CNbW [P-3m1, trigonal] by DFT-PBEsol -> elastic stiffness c33 501.9 GPa, elastic stiffness c44 132.1 GPa, free-carrier plasma energy averaged over all directions 5.300 eV, ab-plane unscreened plasma frequency 5.229 eV, ħω_p,c 5.441 eV, ρ0λ averaged over transport directions 10.93 10⁻¹⁶ Ω m²
CsH₆InRu [P312, trigonal] by DFT-HSE06 -> elastic stiffness c33 58.28 GPa, elastic stiffness c44 4.09 GPa, ν_VRH 0.350
ordered TaW₀.₅Mo₀.₅N₂ [P3m1, trigonal] by DFT-PBEsol -> elastic stiffness c33 792.5 GPa, elastic stiffness c44 251.3 GPa, ν_VRH 0.237, polycrystalline P-wave velocity 7.005 km/s, aggregate shear-wave velocity VS 4.112 km/s, Debye temperature from elastic constants 625.0 K
Ba₂Br₆Sr [P-62m, hexagonal] by vdW-DF3-opt1 -> elastic stiffness c33 48.27 GPa, elastic stiffness c44 19.59 GPa, ν_VRH 0.304, polycrystalline P-wave velocity 3.389 km/s, aggregate shear-wave velocity VS 1.797 km/s, Debye temperature from elastic constants 189.8 K
CuNi2Al3 [P4/mmm] by DFT-PBEsol -> elastic stiffness c33 202.7 GPa, elastic stiffness c44 119.5 GPa, ν_VRH 0.305
BaGeIr [P4/nmm, tetragonal] by DFT-HSE06 -> elastic stiffness c33 23.32 GPa, elastic stiffness c44 5.73 GPa, ν_VRH 0.234, polycrystalline P-wave velocity 2.730 km/s, aggregate shear-wave velocity VS 1.608 km/s, Debye temperature from elastic constants 172.1 K
K₂SiTe₄Zn [I-42m, tetragonal] by DFT-PBEsol -> elastic stiffness c33 57.86 GPa, elastic stiffness c44 10.19 GPa, maximum phonon frequency at Γ (simulation cell) 345.4 cm⁻¹, ν_VRH 0.257, polycrystalline P-wave velocity 2.826 km/s, aggregate shear-wave velocity VS 1.615 km/s
Pt₂ReTi₃ [P4/mmm, tetragonal] by DFT-HSE06 -> elastic stiffness c33 377.5 GPa, elastic stiffness c44 84.89 GPa, ν_VRH 0.349, polycrystalline P-wave velocity 5.007 km/s, aggregate shear-wave velocity VS 2.411 km/s, Debye temperature from elastic constants 325.0 K
AgGaGe₅ [P4/mmm, tetragonal] by DFT-HSE06 -> elastic stiffness c33 84.14 GPa, elastic stiffness c44 5.12 GPa, ν_VRH 0.425, polycrystalline P-wave velocity 3.574 km/s, aggregate shear-wave velocity VS 1.291 km/s, Debye temperature from elastic constants 162.0 K
La5YIn2N2 [I4/mmm] by DFT-PBEsol -> elastic stiffness c33 142.2 GPa, elastic stiffness c44 46.78 GPa, ν_VRH 0.238, polycrystalline P-wave velocity 4.484 km/s, aggregate shear-wave velocity VS 2.629 km/s, Debye temperature from elastic constants 295.7 K
C₄NbTi₃ [R-3m, rhombohedral] by DFT-HSE06 -> elastic stiffness c33 563.1 GPa, elastic stiffness c44 215.0 GPa, ν_VRH 0.201, polycrystalline P-wave velocity 10.02 km/s, aggregate shear-wave velocity VS 6.130 km/s, Debye temperature from elastic constants 927.6 K
AgAsLa [P6₃/mmc, hexagonal] by HISS -> elastic stiffness c33 85.71 GPa, elastic stiffness c44 43.95 GPa, ν_VRH 0.278, polycrystalline P-wave velocity 4.260 km/s, aggregate shear-wave velocity VS 2.362 km/s, Debye temperature from elastic constants 272.3 K
La₂NSc₂Sn₂ [I4/mmm, tetragonal] by DFT-PBEsol -> elastic stiffness c33 145.2 GPa, elastic stiffness c44 27.84 GPa, ν_VRH 0.256, polycrystalline P-wave velocity 4.716 km/s, aggregate shear-wave velocity VS 2.700 km/s, Debye temperature from elastic constants 310.8 K
Ag₂Cu₄La [I4/mmm, tetragonal] by DFT-PBEsol -> elastic stiffness c33 175.3 GPa, elastic stiffness c44 20.43 GPa, ν_VRH 0.372, polycrystalline P-wave velocity 4.046 km/s, aggregate shear-wave velocity VS 1.827 km/s, Debye temperature from elastic constants 242.9 K
CdLiP [R-3m, rhombohedral] by DFT-PBEsol -> elastic stiffness c33 88.65 GPa, elastic stiffness c44 28.23 GPa, ν_VRH 0.238, polycrystalline P-wave velocity 4.713 km/s, aggregate shear-wave velocity VS 2.764 km/s, Debye temperature from elastic constants 344.1 K
In₂S₃Y [P-3m1, trigonal] by DFT-PBEsol -> elastic stiffness c33 90.36 GPa, elastic stiffness c44 22.04 GPa, ν_VRH 0.302, polycrystalline P-wave velocity 4.047 km/s, aggregate shear-wave velocity VS 2.157 km/s, Debye temperature from elastic constants 250.1 K
WRh2Al3 [P4/mmm] by DFT-PBEsol -> elastic stiffness c33 253.9 GPa, elastic stiffness c44 130.3 GPa, ν_VRH 0.340, polycrystalline P-wave velocity 5.699 km/s, aggregate shear-wave velocity VS 2.809 km/s, Debye temperature from elastic constants 391.9 K
Y3RhGa3Si2 [P-62m] by DFT-PBEsol -> elastic stiffness c33 200.1 GPa, elastic stiffness c44 96.69 GPa, ν_VRH 0.223, polycrystalline P-wave velocity 5.637 km/s, aggregate shear-wave velocity VS 3.366 km/s, Debye temperature from elastic constants 418.8 K
AgGaSe₂ [P4₂/m, tetragonal] by DFT-r2SCAN -> elastic stiffness c33 47.10 GPa, elastic stiffness c44 1.40 GPa, ν_VRH 0.299
CoIn2 [I4/mcm] by DFT-HSE06 (remark: doubtful) -> elastic stiffness c33 247.8 GPa, elastic stiffness c44 29.62 GPa, ν_VRH 0.299, polycrystalline P-wave velocity 4.461 km/s, aggregate shear-wave velocity VS 2.389 km/s, Debye temperature from elastic constants 297.8 K
AlCaSr₂ [P4mm, tetragonal] by HISS -> elastic stiffness c33 27.65 GPa, elastic stiffness c44 17.26 GPa, ν_VRH 0.207, polycrystalline P-wave velocity 3.906 km/s, aggregate shear-wave velocity VS 2.373 km/s, Debye temperature from elastic constants 227.4 K
Sr2Pt3Ge [R-3m] by DFT-HSE06 -> elastic stiffness c33 189.6 GPa, elastic stiffness c44 18.28 GPa, ν_VRH 0.346, polycrystalline P-wave velocity 3.700 km/s, aggregate shear-wave velocity VS 1.793 km/s, Debye temperature from elastic constants 221.2 K
Hg₃Pt₂Sr [P6/mmm, hexagonal] by DFT-r2SCAN -> elastic stiffness c33 177.3 GPa, elastic stiffness c44 31.96 GPa, ν_VRH 0.378, polycrystalline P-wave velocity 3.008 km/s, aggregate shear-wave velocity VS 1.334 km/s, Debye temperature from elastic constants 158.4 K
LuCoIn5 [P4/mmm] by DFT-PBEsol -> elastic stiffness c33 134.3 GPa, elastic stiffness c44 33.95 GPa, ν_VRH 0.293, polycrystalline P-wave velocity 3.787 km/s, aggregate shear-wave velocity VS 2.049 km/s, Debye temperature from elastic constants 246.7 K
Sc4GaAl3N8 [R3m] by DFT-PBEsol -> elastic stiffness c33 516.7 GPa, elastic stiffness c44 152.6 GPa, ν_VRH 0.212, polycrystalline P-wave velocity 9.773 km/s, aggregate shear-wave velocity VS 5.907 km/s, Debye temperature from elastic constants 906.3 K
WCo2Al3 [P4/mmm] by DFT-PBEsol -> elastic stiffness c33 218.8 GPa, elastic stiffness c44 127.0 GPa, ν_VRH 0.297, polycrystalline P-wave velocity 6.155 km/s, aggregate shear-wave velocity VS 3.306 km/s, Debye temperature from elastic constants 472.9 K
ordered InP₀.₂₅Sb₀.₇₅ [R3m, rhombohedral] by DFT-PBEsol -> elastic stiffness c33 87.39 GPa, elastic stiffness c44 19.50 GPa, ν_VRH 0.300, calculated Vickers hardness (empirical relation) 3.259 GPa, polycrystalline P-wave velocity 3.699 km/s, aggregate shear-wave velocity VS 1.979 km/s
CuGe₂La₂Pd [P-6m2, hexagonal] by DFT-PBEsol -> elastic stiffness c33 98.84 GPa, elastic stiffness c44 38.84 GPa, free-carrier plasma energy averaged over all directions 2.907 eV, ab-plane unscreened plasma frequency 3.471 eV, ħω_p,c 1.120 eV, ρ0λ averaged over transport directions 23.51 10⁻¹⁶ Ω m²
LaPb₂PdSi [I4mm, tetragonal] by DFT-PBEsol -> elastic stiffness c33 102.9 GPa, elastic stiffness c44 29.25 GPa, ν_VRH 0.349, polycrystalline P-wave velocity 3.430 km/s, aggregate shear-wave velocity VS 1.653 km/s, Debye temperature from elastic constants 191.7 K
ordered AgGa₀.₅Al₀.₅O₂ [P-3m1, trigonal] by DFT-PBEsol -> elastic stiffness c33 467.9 GPa, elastic stiffness c44 17.84 GPa, ν_VRH 0.346
NiO₆SeSr [P312, trigonal] by DFT-HSE06 -> elastic stiffness c33 162.4 GPa, elastic stiffness c44 47.59 GPa, ν_VRH 0.280, polycrystalline P-wave velocity 6.534 km/s, aggregate shear-wave velocity VS 3.610 km/s, Debye temperature from elastic constants 521.0 K
HfNb3Zn4 [I4/mmm] by DFT-HSE06 -> elastic stiffness c33 188.3 GPa, elastic stiffness c44 121.0 GPa, ν_VRH 0.285, polycrystalline P-wave velocity 5.069 km/s, aggregate shear-wave velocity VS 2.778 km/s, Debye temperature from elastic constants 362.5 K